DFT results

[ωB97X-D3(BJ)] the reactant complex of the gas-phase ligand exchange Ru(C2H5)Cp(CO)2 + AlCl3 → Ru(C2H5)Cl(CO)2 + AlCpCl2, singlet: Al–C separation for the bond created by the reaction = 4.18 Å, Mayer bond order of the Al–C bond formed in the reaction = 0.00
[PBE0-D3(BJ)] gaseous AlMe2(NC4H8), NC4H8: pyrrolidino: Al-C bond length (central atom to ligand) = 1.955 Å, Al-N bond length (central atom to ligand) = 1.777 Å, central Al atomic charge from intrinsic atomic orbitals = 1.14 e, QTAIM atomic charge q(Al) at the central atom = 2.33 e
[ωB97X-D3(BJ)] the product complex of the gas-phase ligand exchange Pt(MeCp)(CH3)3 + AlH3 → PtH(MeCp)(CH3)2 + AlH2(CH3), singlet: Al–C separation for the bond created by the reaction = 1.97 Å, Mayer bond order of the Al–C bond formed in the reaction = 1.05
[PBE0-D3(BJ)] gaseous AlMe2(NSi2H6), NSi2H6: disilylamido: Al-C bond length (central atom to ligand) = 1.950 Å, Al-N bond length (central atom to ligand) = 1.808 Å, central Al atomic charge from intrinsic atomic orbitals = 1.18 e, QTAIM atomic charge q(Al) at the central atom = 2.34 e
[ωB97X-D3(BJ)] the product complex of the gas-phase ligand exchange Al(CH3)3 + AlH3 → AlH(CH3)2 + AlH2(CH3), singlet: length of the Al–C bond that is cleaved in the reaction = 3.89 Å, Mayer bond order for the aluminum–carbon bond that undergoes cleavage in the reaction = 0.00, length of the Al–H bond that is cleaved in the reaction = 1.73 Å, Mayer bond order for the aluminum–hydrogen bond that undergoes cleavage in the reaction = 0.48, Al–H separation for the bond created by the reaction = 1.75 Å, Mayer bond order of the Al–H bond formed in the reaction = 0.45
[ωB97X-D3(BJ)] gaseous AlMe(NHMe)⁺, singlet, cation of: methyl(methylamido)aluminium: centre-to-ligand Al–C distance = 1.907 Å, distance between Al and N = 1.717 Å, angle C-Al-N = 179 °
[ωB97X-D3(BJ)] intermediate of the gas-phase ligand exchange Ru(dmpd)2 + Al(CH3)3 → Ru(dmpd)(CH3) + Al(dmpd)(CH3)2, singlet, with both the old and the new bonds; dmpd: 2,4-dimethylpentadienyl: Al–C separation for the bond created by the reaction = 2.20 Å, Mayer bond order of the Al–C bond formed in the reaction = 0.46
[ωB97X-D3(BJ)] gaseous Al(nPr)Cl⁺, singlet, cation of: chloro(propyl)aluminium: centre-to-ligand Al–C distance = 1.911 Å, distance between Al and Cl = 2.024 Å, angle C-Al-Cl = 168 °
[ωB97X-D3(BJ)] the reactant complex of the gas-phase ligand exchange AlH(CH3)2 + AlH3 → AlH2(CH3) + AlH2(CH3), singlet: length of the Al–C bond that is cleaved in the reaction = 1.95 Å, Mayer bond order for the aluminum–carbon bond that undergoes cleavage in the reaction = 1.10, length of the Al–H bond that is cleaved in the reaction = 1.72 Å, Mayer bond order for the aluminum–hydrogen bond that undergoes cleavage in the reaction = 0.50, Al–H separation for the bond created by the reaction = 1.76 Å, Mayer bond order of the Al–H bond formed in the reaction = 0.44
[PBE0-D3(BJ)] gaseous AlMe2(NCO): Al-C bond length (central atom to ligand) = 1.941 Å, Al-N bond length (central atom to ligand) = 1.783 Å, central Al atomic charge from intrinsic atomic orbitals = 1.26 e, QTAIM atomic charge q(Al) at the central atom = 2.36 e
[ωB97X-D3(BJ)] AlH(CH₃)₂ + HI → AlH(CH₃)I + CH₄ TS (protolysis, gas phase), singlet pathway: bond-breaking Al···C distance = 2.03 Å, Al-C Mayer bond order (breaking bond) = 0.85, bond-breaking H···I distance = 1.73 Å, H-I Mayer bond order (breaking bond) = 0.68, incipient Al–I bond distance = 2.85 Å, Mayer bond order of the developing aluminum–iodine bond = 0.39
[ωB97X-D3(BJ)] gaseous AlMe2(OEt), name: ethoxodimethylaluminium: centre-to-ligand Al–C distance = 1.944 Å, distance between Al and O = 1.703 Å, θ_C-Al-C = 124 °, C-Al-O bond angle (min.) = 117 °, maximum C-Al-O angle = 119 °
[ωB97X-D3(BJ)] the product complex of the gas-phase ligand exchange RhCp(CO)2 + AlH3 → RhH(CO)2 + AlH2Cp, singlet: Al–C separation for the bond created by the reaction = 2.12 Å, Mayer bond order of the Al–C bond formed in the reaction = 1.62
[ωB97X-D3(BJ)] gaseous AlMe2(SiMe3)⁻, doublet, anion of: dimethyl(trimethylsilyl)aluminium: centre-to-ligand Al–C distance = 2.017 Å, distance between Al and Si = 2.473 Å, θ_C-Al-C = 111 °, angle C-Al-Si = 110 °
[ωB97X-D3(BJ)] gaseous Al(CF3)Cl2⁺, doublet, cation of: dichloro(trifluoromethyl)aluminium: distance between Al and C = 2.582 Å, centre-to-ligand Al–Cl distance = 2.010 Å, C-Al-Cl bond angle (min.) = 101 °, maximum C-Al-Cl angle = 102 °, θ_Cl-Al-Cl = 157 °
[PBE0-D3(BJ)] gaseous Al(CH3CH(CH2)CH3)2(N(CH3)2): Al-C bond length (central atom to ligand) = 1.973 Å, Al-N bond length (central atom to ligand) = 1.783 Å, net atomic charge of the central Al (IAO analysis) = 1.06 e, partial atomic charge of the central Al by Bader partitioning = 2.31 e
[PBE0-D3(BJ)] gaseous Al(CH3O)(CH3)2: Al-C bond length (central atom to ligand) = 1.952 Å, Al-O bond length (central atom to ligand) = 1.697 Å, net atomic charge of the central Al (IAO analysis) = 1.27 e, partial atomic charge of the central Al by Bader partitioning = 2.36 e
[ωB97X-D3(BJ)] Ni(CH₂CHCH₂)₂ + AlCl₃ → Ni(CH₂CHCH₂)Cl + Al(CH₂CHCH₂)Cl₂ TS (ligand exchange, gas phase), step 1 of 2 on the singlet surface: Al–C separation for the bond created by the reaction = 2.14 Å, Mayer bond order of the Al–C bond formed in the reaction = 0.60
[ωB97X-D3(BJ)] homogeneous gas-phase protolytic reaction between Al(CH₃)₃ and N₂H₄ producing Al(NH₂NH)(CH₃)₂ and CH₄: d(Al-C) for the reacting bond of reactant 1 = 1.96 Å, Al-C Mayer BO (reacting bond, reactant 1) = 1.05, Hirshfeld partial charge on the Al atom of the first reactant = 0.59 e, internuclear distance of the reacting H–N bond in the second reactant = 1.02 Å, second-reactant Mayer bond order for the H–N bond that undergoes reaction = 0.99
[ωB97X-D3(BJ)] gas-phase ligand-exchange reaction AlH(CH₃)₂ + SiH₂Cl₂ → AlH(CH₃)Cl + SiH₂ClCH₃: d(Al-C) for the reacting bond of reactant 1 = 1.95 Å, Al-C Mayer BO (reacting bond, reactant 1) = 1.06, Hirshfeld partial charge on the Al atom of the first reactant = 0.55 e, internuclear distance of the reacting Si–Cl bond in the second reactant = 2.04 Å, second-reactant Mayer bond order for the Si–Cl bond that undergoes reaction = 1.18, q(Si) (Hirshfeld, second reactant) = 0.35 e
[ωB97X-D3(BJ)] gas-phase reaction Al(CH3)3 + SiH(OSiH3)3 → Al(Si(OSiH3)3)(CH3)2 + CH4, second reactant: a molecular model of a hydride; surface modeled: silica: d(Al-C) for the reacting bond of reactant 1 = 1.96 Å, Al-C Mayer BO (reacting bond, reactant 1) = 1.05, Hirshfeld partial charge on the Al atom of the first reactant = 0.59 e, internuclear distance of the reacting H–Si bond in the second reactant = 1.47 Å, second-reactant Mayer bond order for the H–Si bond that undergoes reaction = 0.97
[ωB97X-D3(BJ)] reactant complex of the gas-phase ligand exchange MoCp(CO)2(NO) + AlH3 → MoH(CO)2(NO) + AlH2Cp, calculated as a singlet: Al–C separation for the bond created by the reaction = 3.99 Å, Mayer bond order of the Al–C bond formed in the reaction = 0.00
[ωB97X-D3(BJ)] gas-phase ligand-exchange reaction AlCl₃ + Zn(C₂H₅)₂ → Al(C₂H₅)Cl₂ + Zn(C₂H₅)Cl: new Al–C bond length in the first product = 1.93 Å, Al-C Mayer BO (bond formed, product 1) = 1.09, Hirshfeld stockholder charge on the first product's aluminum atom = 0.55 e, Zn-Cl distance (new bond, second product) = 2.11 Å, MBO of the newly formed Zn–Cl bond in product 2 = 1.02, Zn Hirshfeld charge (product 2) = 0.50 e
[ωB97X-D3(BJ)] gas-phase ligand exchange Al(CH3CH(CH3)O)(CH3)2 + BH3 → AlH(CH3CH(CH3)O)(CH3) + BH2CH3: d(Al-C) for the reacting bond of reactant 1 = 1.95 Å, Al-C Mayer BO (reacting bond, reactant 1) = 1.08, Hirshfeld partial charge on the Al atom of the first reactant = 0.61 e, internuclear distance of the reacting B–H bond in the second reactant = 1.20 Å, second-reactant Mayer bond order for the B–H bond that undergoes reaction = 0.98, q(B) (Hirshfeld, second reactant) = 0.18 e